Computed values

Formula; Space group; Theory; Density of states within about 0.4 eV of the Fermi energy [states/eV per atom]
ZrAuAgZn; No. 44; LDA; 0.409
Y4RuCo; No. 97; MS0; 0.992